Calculations on Si: silicon with 2 B and 1 N added, and 2 Si removed, in charge state −1, structure d2b167 with DFT (r2SCAN) yield a net change in energy since the start of -0.70 eV.
Calculations on cadmium tungsten sulfide (CdW$_2$S$_7$) (C2) with r2SCAN+rVV10 yield a net spin moment of 0.00 μB per atom.
Calculations on actinium aluminum germanide (AcAlGe) (I4$_1$md) with DFT (r2SCAN) yield a V/N of 25.8 Å³ per atom.
With DFT (r2SCAN), we obtain for strontium lanthanum vanadium oxide (Sr$_2$LaVO$_6$) (Cmc2$_1$) a stabilization energy due to electron self-trapping of 0.97 eV and an electron polaron level below the CBM of 2.01 eV.